Calculated properties

CrPdAl2 (P4/mmm); r²SCAN; mean net atomic charge of Cr from Bader analysis -0.23 e; mean net atomic charge of Pd from Bader analysis -2.03 e; mean net atomic charge of Al from Bader analysis 1.13 e
C24H20BrNO3 (P1); r2SCAN+rVV10; mean net atomic charge of C from Bader analysis 0.15 e; mean net atomic charge of H from Bader analysis 0.06 e; mean net atomic charge of O from Bader analysis -1.20 e; mean net atomic charge of N from Bader analysis -1.23 e; mean net atomic charge of Br from Bader analysis -0.09 e